Simulation summary

formula, symmetry, method, result
Sm2(CN2)3, C2/m, r2SCAN, Sm 5d electron count per atom (filled states) 1.3; DOS-weighted average of E − E_VBM over occupied Sm 5d states -3.94 eV; C 2p electron count per atom (filled states) 1.9; DOS-weighted average of E − E_VBM over occupied C 2p states -4.90 eV; N 2p electron count per atom (filled states) 3.9; DOS-weighted average of E − E_VBM over occupied N 2p states -3.40 eV
NaLi2ScBr6, C2, r²SCAN+rVV10, Sc 3d electron count per atom (filled states) 1.5; Br 4p electron count per atom (filled states) 5.6; DOS-weighted average of E − E_VBM over occupied Br 4p states -1.33 eV
Ag(C6H4N2)2(NO3), C2, r²SCAN+rVV10, Ag 4d electron count per atom (filled states) 9.8; DOS-weighted average of E − E_VBM over occupied Ag 4d states -1.85 eV; C 2p electron count per atom (filled states) 2.4; DOS-weighted average of E − E_VBM over occupied C 2p states -5.67 eV; O 2p electron count per atom (filled states) 4.5; DOS-weighted average of E − E_VBM over occupied O 2p states -3.74 eV
Ra2MgAs2, Ibam, r²SCAN+rVV10, As 4s electron count per atom (filled states) 1.8; DOS-weighted average of E − E_VBM over occupied As 4s states -9.36 eV; As 4p electron count per atom (filled states) 5.0; DOS-weighted average of E − E_VBM over occupied As 4p states -1.39 eV
Sr2CaN, Immm, r²SCAN+rVV10, N 2p electron count per atom (filled states) 4.9; centre of gravity of the occupied N 2p states with respect to the Fermi energy -2.04 eV
C26H28CoN6O8, P-1, r²SCAN+rVV10, C 2p electron count per atom (filled states) 2.6; DOS-weighted average of E − E_VBM over occupied C 2p states -5.88 eV; O 2p electron count per atom (filled states) 4.9; DOS-weighted average of E − E_VBM over occupied O 2p states -4.87 eV
C13H20O3, P-1, r²SCAN+rVV10, C 2p electron count per atom (filled states) 2.8; DOS-weighted average of E − E_VBM over occupied C 2p states -4.67 eV; H 1s electron count per atom (filled states) 0.7; DOS-weighted average of E − E_VBM over occupied H 1s states -4.76 eV; O 2p electron count per atom (filled states) 4.6; DOS-weighted average of E − E_VBM over occupied O 2p states -3.53 eV
La2InGaTe5, Cmc21, r²SCAN+rVV10, La 5d electron count per atom (filled states) 1.9; La 4f electron count per atom (filled states) 0.2; centre of gravity of the occupied La 4f states with respect to the Fermi energy -2.23 eV; In 5s electron count per atom (filled states) 1.7; centre of gravity of the occupied In 5s states with respect to the Fermi energy -3.64 eV; In 5p electron count per atom (filled states) 1.4
Ba2Au15In2, R-3m, r2SCAN, In 5p electron count per atom (filled states) 2.2; centre of gravity of the occupied In 5p states with respect to the Fermi energy -3.85 eV
CsRbMnCl4, P21/m, r²SCAN+U+rVV10, Cl 3p electron count per atom (filled states) 5.7; DOS-weighted average of E − E_VBM over occupied Cl 3p states -1.95 eV
Ce2SnS5, Pbam, r2SCAN, S 3p electron count per atom (filled states) 4.6; centre of gravity of the occupied S 3p states with respect to the Fermi energy -3.23 eV
Au3Ge2Sb2, C2/m, r2SCAN, Au 5d electron count per atom (filled states) 9.6; centre of gravity of the occupied Au 5d states with respect to the Fermi energy -5.15 eV; Ge 4s electron count per atom (filled states) 1.6; centre of gravity of the occupied Ge 4s states with respect to the Fermi energy -8.60 eV; Ge 4p electron count per atom (filled states) 2.7; centre of gravity of the occupied Ge 4p states with respect to the Fermi energy -3.73 eV